| formula | symmetry | system | functional | lattice constant a [Å] | lattice constant b [Å] | lattice constant c [Å] | density [g/cm³] | mean distance to the nearest neighbour [Å] | shortest distance from Nb to its first shell of neighbours [Å] |
|---|---|---|---|---|---|---|---|---|---|
| monoclinic TaNb3P4 | C2 | biaxially strained by -3% in the (001) plane | DFT-PBEsol | 4.552 | 10.94 | 4.756 | 8.181 | 2.444 | 2.444 |